Formula & Case & Functional & Remark & Result \\
\hline
amorphous form of InGaZnO4 & O atom (neighbours Zn at 1.95 Å (which has 4 O), Zn at 2.04 Å (4 O), In at 2.13 Å (5 O), In at 2.38 Å (6 O); 2.61 Å from the defect) at interstitial H (charge 0; as H on metal; nearest metals Zn at 1.7 Å, In at 1.9 Å, Ga at 2.8 Å, Zn at 2.8 Å and In at 2.9 Å) & r2SCAN meta-GGA & a learned potential made the glass; the structure isn't a minimum in HSE06; this form is never the stable one in HSE06 & atomic s spin population ρs in the PAW sphere 0.002 electrons; p-orbital spin population in the atom's PAW sphere 0.061 electrons \\
methylated amorphous SiO2 as a model for SiOCH, with 2.8 Si–CH3 nm⁻² and 1.4 OH nm⁻² & reaction O-H* + Ru(EtCp)2 → O-Ru(EtCp)* + EtCpH (Ru(EtCp)2 = bis(ethylcyclopentadienyl)ruthenium) at a full inhibitor layer of (dimethylamino)trimethylsilane (bound by SiMe3(NMe2) + H* → SiC3H9* + C2H7N; 0.7 per nm²), 1.45 nm² surface unit cell, gas-phase pressure of 10 Pa & transition-state theory on rev-vdW-DF2//r2SCAN+rVV10 & not checked against measurements; one patch of a glass that a learned potential made; the slab may have a lower form; with estimated vibrations & log10 of net reaction events per site per second at 150 °C, disregarding competing reactions -24.8; log10 of net reaction events per site per second at 250 °C, disregarding competing reactions -19.2; log10 of net reaction events per site per second at 350 °C, disregarding competing reactions -15.7 \\
monoclinic HfO2 & defect pair of nitrogen at an interstitial site and hydrogen at an interstitial site, charge 0, atom: N with 1 H at 1.02 Å, 1 O at 1.49 Å and 4 Hf at 2.20 to 2.94 Å, part of the defect & PBEsol ΔSCF on r2SCAN geometries & such values missed their lab check & N 1s core-level shift with respect to N_O in the -1 charge state 3.43 eV \\
O solute atom in the Σ7 (321)/[-111] symmetric tilt GB in face-centred cubic Cu & one solute per 0.96 nm² of boundary area & RPBE & only its sign in r2SCAN was checked against measurements & Δ(2γ_int) per solute atom in the Rice-Wang model, solute at its most stable site on either fracture surface (negative = embrittling) -1.21 eV \\
CF3C(O)O adsorbed on the Rh (211) facet & - & RPBE//rev-vdW-DF2 & the same calculation in rev-vdW-DF2 missed its lab check & formation energy referenced to gas-phase H2O, CH4, HF and H2 4.59 eV \\
step HI* + F* → HF* + I* on the (0001) facet of Ru & - & optB88-vdW//rev-vdW-DF2 & not checked against measurements & ΔEr (each adsorbed species calculated separately) -1.54 eV \\
amorphous In-Zn oxide (In:Zn = 1:5) & In atom (bonded to 5 O; 3.76 Å from the defect) at an O vacancy holding one H (charge -1; as H on metal; the missing O was bonded to 4 Zn; nearest metals Zn at 1.8 Å, Zn at 1.9 Å, Zn at 2.4 Å, Zn at 2.6 Å and Zn at 3.2 Å) & r2SCAN meta-GGA & such values missed their lab check, which had only other elements; a learned potential made the glass; it may ionize in a larger cell; metals trap two of the electrons, and in HSE06 such forms are almost never as stable as charge +1 & indium-115 quadrupolar coupling C_Q -109 MHz; quadrupole asymmetry parameter η 0.38 \\
Pbcn-phase HfO2 with Ti substituting 3.12% of the cations & 0 GPa, Hf31TiO64 quasirandom supercell, single configuration & r2SCAN+rVV10 & - & Ti effective coordination number 5.6; average bond distance of Ti to its bonded neighbors 1.972 angstrom; Hf effective coordination number 5.8; average bond distance of Hf to its bonded neighbors 2.080 angstrom; O effective coordination number 2.9; average bond distance of O to its bonded neighbors 2.076 angstrom \\
α-Al2O3 & defect pair of a vacancy on the aluminum sublattice and a fluorine substitutional on oxygen, charge 0, spin 1, about C1 symmetry, nucleus: Al with 6 O at 1.85 to 1.99 Å, 1.86 Å from the atom with the most spin & PBEsol on HSE06 geometries & - & e²qQ/h of ²⁷Al -1.86 MHz; spin-up minus spin-down electron count in the atom's Voronoi cell -0.003 electrons \\
dissociative electron attachment to gas-phase N2H2 yielding NH⁻ + NH & parent molecule: diazene & ωB97M-V//ωB97X-D3(BJ) & not checked against measurements & thermodynamic threshold energy at 0 K 4.93 eV \\
fluorine interstitial defect in amorphous In-Ga-Zn oxide of metal composition In:Ga:Zn = 2:2:1 & fluoride site at q = -1, bond lengths F–In 2.20 and 2.28 Å, F–Zn 2.29 Å, EF at the CBM, relative to ½F2 & HISS & a learned potential made the glass; not checked against measurements; one site in one model & formation energy at charge -1 -3.53 eV \\
bare CoSi2(111), ending in a Si-Co-Si trilayer & C atom (bonded to 2 H, C and S) of intact adsorbed EtSH, coverage 0.91 per nm² & r2SCAN ΔSCF on r2SCAN+rVV10 geometries & not checked against measurements & core-level C 1s binding-energy shift (relative to C bonded to 2 H, C and S in gaseous EtSH, after adding the adsorbate-free surface's work function) -1.42 eV; initial-state part of the C 1s shift (relative to C bonded to 2 H, C and S in gaseous EtSH, after adding the adsorbate-free surface's work function) 1.24 eV; final-state (screening) part of the C 1s shift (relative to C bonded to 2 H, C and S in gaseous EtSH, after adding the adsorbate-free surface's work function) -2.66 eV \\